r²SCAN predicts that ZrPdZn$_2$ in Cmcm has an interband contribution to ε$_2$ at 0.5 eV of 78, an interband contribution to ε$_2$ at 0.75 eV of 47, an interband contribution to ε$_2$ at 1 eV of 38, an interband contribution to ε$_2$ at 1.25 eV of 29, an interband contribution to ε$_2$ at 1.5 eV of 23 and an interband contribution to ε$_2$ at 2 eV of 20.
r²SCAN gives Zr10GeBi6 in P-31m an interband contribution to ε$_2$ at 3 eV of 13 and an interband contribution to ε$_2$ at 5 eV of 13.